Calculated properties

Formula; Symmetry; Case; Theory; Remark; Cell volume per atom [Å3/atom]
Mn3NiF8; P-42m; -; PET-OMat-S (machine-learned potential); doubtful; 12.0
monoclinic TiPt3Si3Ge; Pm, #6; -; vdW-DF-cx; -; 15.8
TiNbAlC; P-3m1; +0.75% biaxial strain in the (0001) plane; GGA-PBE; -; 14.5
monoclinic RuPtCu2Al8; C2, #5; -0.5% biaxial strain in the (001) plane; GGA-PBE; -; 15.5
orthorhombic Ba2AuSbTe4; Pmmm, #47; -; GGA-PBEsol; -; 35.0
rhombohedral Sn2PbSi; R3m, #160; -; GGA-PBE; -; 33.9
Sn3SSe5; P3m1; +2% biaxial strain in the (0001) plane; SevenNet-0+D3(BJ) (machine-learned potential); -; 24.7
trigonal RbAgI2; P-3m1, #164; at 1 GPa; GGA-PBE; -; 37.0